Computed values

Compound & System & Method & Remark & Ta···N separation of the attacked centre and the leaving atom [Å] & Internuclear distance r between the attacked tantalum and the oxygen of the attacking molecule [Å] & r(O_mol···H_transferred) [Å] & Distance between the leaving N and the transferred H [Å] \\
\hline
a-Ta3N5 & reaction Ta-N + CH3OH → Ta-OCH3 + H-N of one molecule with one Ta-N bond, at one 2.11 Å bond picked for a low transition state, with the attacked Ta bonded to 6 N, and the leaving N to 4 Ta at angles of 95°, 119° and 148° to the bond, with the molecule beside it, before it reacts & r²SCAN+rVV10 & a learned potential made the glass; other bonds change too & 2.15 & 2.20 & 1.04 & 2.29 \\